DFT results

crystal & symmetry & theory & result \\
\hline
Al2 Pt5 Sc1 & I4/mmm & DFT (r2SCAN) & mean atomic volume 15 Å³/atom \\
Cl6 Cs1 Na1 Rh1 & P312 & hybrid DFT (HSE06) & calculated smallest direct gap 1.53 eV \\
GdPaMn4Si4 & P4/mmm & DFT (r2SCAN) & Js 0.52 T; spin polarisation at the Fermi level 0.0 % \\
Bi1 O6 Sr2 Ti1 & R-3 & DFT (r2SCAN) & formation enthalpy -2.6 eV per atom \\
Cs3 K1 Te2 & P-4m2 & r2SCAN+rVV10 & Cs–Te nearest-neighbor distance 3.72 Å; K–Te nearest-neighbor distance 3.72 Å \\
Ca2Mn3CuGe4 & P-4m2 & DFT (r2SCAN) & G 48.2 GPa; modulus of elasticity 118 GPa; lateral contraction ratio ν 0.23; density 5.37 g/cm3; inverse volume compressibility 71.8 GPa; universal anisotropic index 0.13 \\
Fr2AuCl5 & I4mm & r2SCAN+rVV10 & E(VB) − E(VB−1) 0.23 eV \\
In2 Pt9 Ti1 & P4/mmm & DFT (r2SCAN) & titanium 3d occupation number per atom 2.7; barycentre of the filled part of the Ti 3d band referenced to the Fermi energy -3.01 eV; platinum 5d occupation number per atom 9.0; barycentre of the filled part of the Pt 5d band referenced to the Fermi energy -3.37 eV; indium 5s occupation number per atom 1.2; barycentre of the filled part of the In 5s band referenced to the Fermi energy -6.34 eV \\